Computed values

## FeTe2 (Pa-3)
r2SCAN results
shear modulus of elasticity: 37 GPa
Young's modulus of elasticity: 82 GPa